Computed values

crystal; case; functional; surface energy relative to the bulk and H2 molecules [J/m²]
diamond cubic Si; (111) slab, 6.3 Å thick hydrogen-passivated film; PET-MAD-S 1.6 (machine-learned potential); 0.198